According to DFT-LDA, ZrMoTiTe6 (R3, no. 146) has a net magnetic moment of 0.00 μB per atom.